First-principles data

Compound; Space group; Functional; Result
Ti2RuPt; P4/mmm; DFT-r2SCAN; "Drude plasma energy ħΩ_p 4.84 eV; r.m.s. Fermi speed 3.60 ×10⁵ m/s; interconnect figure of merit ρλ 8.27 ×10⁻¹⁶ Ω m²; ωp,min 4.77 eV; Drude plasma energy (maximum over directions) 4.88 eV; ρ0λ along the best axis 8.05 ×10⁻¹⁶ Ω m²"
tetragonal Ba2Pd3PtSn4; No. 115; DFT-r2SCAN; "Drude plasma energy ħΩ_p 4.34 eV; r.m.s. Fermi speed 5.92 ×10⁵ m/s; interconnect figure of merit ρλ 15.8 ×10⁻¹⁶ Ω m²; ωp,min 2.71 eV; Drude plasma energy (maximum over directions) 4.96 eV; ρ0λ along the best axis 12.0 ×10⁻¹⁶ Ω m²"
tetragonal Nb2MoCu; No. 123; DFT-r2SCAN; "Drude plasma energy ħΩ_p 5.19 eV; r.m.s. Fermi speed 4.20 ×10⁵ m/s; interconnect figure of merit ρλ 8.87 ×10⁻¹⁶ Ω m²; ωp,min 5.00 eV; Drude plasma energy (maximum over directions) 5.55 eV; ρ0λ along the best axis 7.55 ×10⁻¹⁶ Ω m²"
MgNi6Al5; Immm; DFT-r2SCAN; "Drude plasma energy ħΩ_p 6.26 eV; r.m.s. Fermi speed 6.46 ×10⁵ m/s; interconnect figure of merit ρλ 8.42 ×10⁻¹⁶ Ω m²; ωp,min 6.01 eV; Drude plasma energy (maximum over directions) 6.41 eV; ρ0λ along the best axis 8.06 ×10⁻¹⁶ Ω m²"
Ba3Pt2Zn2; Immm; DFT-r2SCAN; "Drude plasma energy ħΩ_p 3.05 eV; r.m.s. Fermi speed 4.06 ×10⁵ m/s; interconnect figure of merit ρλ 23.7 ×10⁻¹⁶ Ω m²; ωp,min 2.48 eV; Drude plasma energy (maximum over directions) 3.46 eV; ρ0λ along the best axis 20.6 ×10⁻¹⁶ Ω m²"
hexagonal Zr5Al3S; No. 193; DFT-r2SCAN; "Drude plasma energy ħΩ_p 2.36 eV; r.m.s. Fermi speed 2.67 ×10⁵ m/s; interconnect figure of merit ρλ 25.2 ×10⁻¹⁶ Ω m²; ωp,min 2.16 eV; Drude plasma energy (maximum over directions) 2.71 eV; ρ0λ along the best axis 18.5 ×10⁻¹⁶ Ω m²"
hexagonal TaCr2; No. 194; DFT-r2SCAN; "Drude plasma energy ħΩ_p 3.18 eV; r.m.s. Fermi speed 2.62 ×10⁵ m/s; interconnect figure of merit ρλ 13.6 ×10⁻¹⁶ Ω m²; ωp,min 3.08 eV; Drude plasma energy (maximum over directions) 3.35 eV; ρ0λ along the best axis 11.0 ×10⁻¹⁶ Ω m²"
cubic CuAu7; No. 225; DFT-r2SCAN; "Drude plasma energy ħΩ_p 8.56 eV; r.m.s. Fermi speed 13.1 ×10⁵ m/s; interconnect figure of merit ρλ 9.35 ×10⁻¹⁶ Ω m²"